Computed values

Crystal  Case  Functional  Remark  Position of the slab's lowest empty electronic level after the step and loss of any gaseous product (vacuum level set to zero) [eV]
H-terminated Si(110) (one H per surface Si atom)  etch step (*Si)(*SiH)2SiH + MeOH(g) → (*Si)(*SiH)2Si(OCH3) + H2(g) (MeOH replacing H), supercell cross-section 1.25 nm²  r2SCAN+rVV10  its k-points omit Γ, so the gap may be too wide  -2.97
Ge(100)-(2×1), with one H on each dimer atom  etch step (*Ge)2(*GeH)GeH + HF(g) + NH3(g) → (*Ge)2(*GeH)GeF + H2(g) + NH3(g) (HF replacing H, with NH3 as the proton's relay), 1.28 nm² cell  r2SCAN+rVV10  its k-points omit Γ, so the gap may be too wide  -3.83